Computed values

crystal & symmetry & system & functional & remark & quadrupole coupling eQVzz/h of ⁶⁷Zn [MHz] & net spin on the atom (in its Voronoi cell) [electrons] \\
\hline
ZnO & - & vacancy–Na defect pair (V_O–Na_Zn), charge 0, spin 1/2, about Cs symmetry, nucleus: Zn with 3 O at 1.93 to 1.94 Å, with the most spin, mean of 2 alike & r2SCAN on HSE06 geometries & this charge is never the stable one & 39.5 & 0.179 \\
InGaZnO4 & P2/m & Re on Ga's site, Ga and Zn ordered in rows, charge +1, spin 3/2, about C1 symmetry, nucleus: Zn with 4 O at 1.95 to 1.98 Å, 3.52 Å from the atom with the most spin & PBEsol on HSE06 geometries & - & -8.97 & 0.019 \\